At the HSE06 level, Tb3CuGeSe7 (P63) (remark: 4f moments left out) shows a net magnetic moment μ of 0.00 Bohr magnetons per atom. According to r2SCAN, AcMgIn2 (Pnma) has a net magnetic moment μ of 0.00 Bohr magnetons per atom. According to r2SCAN, RbCdAuS2 (Pcca) has a net magnetic moment μ of 0.00 Bohr magnetons per atom. According to r2SCAN, GdHg2 (P6/mmm) (remark: the magnetic order is undecided) has a net magnetic moment μ of 0.00 Bohr magnetons per atom.